{"compound": "Cr2Pt3Cu", "space_group": "P4/mmm", "method": "PET-OMat-S (machine-learned potential)", "compression modulus [GPa]": 200}
{"compound": "ordered Sn0.1875Ge0.75Si0.0625", "space_group": "R3m", "method": "DFT-PBEsol", "compression modulus [GPa]": 61}
{"compound": "AgMnSi", "space_group": "P4/nmm", "method": "DFT-r2SCAN", "compression modulus [GPa]": 105}
{"compound": "TiO2", "space_group": "Fd-3m", "method": "PBEsol+D3(BJ)", "compression modulus [GPa]": 98, "experiment": "TiO2 (phase not stated): bulk modulus 215 GPa"}
{"compound": "Ag2FeCuSb2O8", "space_group": "P-4", "method": "DFT-PBEsol", "compression modulus [GPa]": 51}
{"compound": "Ba2ZrO4", "space_group": "I4/mmm", "system": "using the Ba2AlO4 cell parameters", "method": "DFT-PBEsol", "compression modulus [GPa]": 226}
{"compound": "Al3B3Sb4As2", "space_group": "P3m1", "method": "DFT-r2SCAN", "compression modulus [GPa]": 75}
{"compound": "RuNi3Al4", "space_group": "P4/mmm", "method": "DFT-PBEsol", "compression modulus [GPa]": 185}
{"compound": "GaAlNSb", "space_group": "Pmc21", "method": "PET-OMat-S (machine-learned potential)", "compression modulus [GPa]": 76}
{"compound": "BaPt", "space_group": "P63/mmc", "method": "WC", "compression modulus [GPa]": 67}
{"compound": "Hg2Mn3Se4Te", "space_group": "Imm2", "method": "MACE-MPA-0 (machine-learned potential)", "compression modulus [GPa]": 40}
{"compound": "Hf5C4O", "space_group": "Immm", "method": "SevenNet-0 (machine-learned potential)", "compression modulus [GPa]": 234}
{"compound": "Cu6GeWSe8", "space_group": "F-43m", "method": "PET-OMAD-S (machine-learned potential)", "compression modulus [GPa]": 54}
{"compound": "Au8Ge", "space_group": "I4/mmm", "method": "DFT-PBEsol", "compression modulus [GPa]": 157}
{"compound": "Mg4RhPdGe2", "space_group": "P-6m2", "method": "PET-OMat-S (machine-learned potential)", "compression modulus [GPa]": 82}
{"compound": "CoNi3", "space_group": "I4/mmm", "method": "EAM (force field)", "compression modulus [GPa]": 180}